Simulation summary

Within r²SCAN, Pt$_2$Pd$_2$Mg$_3$ (space group C2/m) is found to have a plasma frequency of 5.55 eV, a rms Fermi velocity of 7.11 ×10⁵ m/s, a resistivity times mean free path of 12.0 ×10⁻¹⁶ Ω m², a lowest plasma frequency of 5.47 eV, a highest plasma frequency of 5.66 eV and a resistivity times mean free path along best axis of 11.3 ×10⁻¹⁶ Ω m².
hydrogen sulfide (space group I4$_1$/acd) was studied in HSE06, where its calculated band gap equals 4.44 eV.
CuCeSe$_2$ (space group P2$_1$/c) was studied in r²SCAN, where its nearest neighbours (Cu–Se) equals 2.45 Å and its nearest neighbours (Ce–Se) equals 2.95 Å.
Within r²SCAN, TiAu3Zn5 (space group P63/mcm) is found to have an energy of formation of -0.25 eV/atom.
Within r²SCAN+SOC, LiVCl2F4 (space group I4/mmm) is found to have a r2SCAN gap with the coupling of 1.46 eV.
Zn$_6$Cu$_8$Rh (space group R$\bar{3}$) was studied in r²SCAN, where its colour CIELAB (L*) equals 85, its colour CIELAB (a*) equals -1, its colour CIELAB (b*) equals 10 and its colour CIELAB (C*) equals 10.
Sn$_2$KCsSb$_2$ (space group P3m1) was studied in r²SCAN+rVV10, where its distance to the next valence band equals 0.70 eV.
IrCaSrO$_6$ (space group P$\bar{3}$1c) was studied in r²SCAN, where its sizes of spin moments (with spin-orbit coupling, Ir) equals 0.33 μB and its net spin moment (with spin-orbit coupling) equals 0.89 μB per formula unit.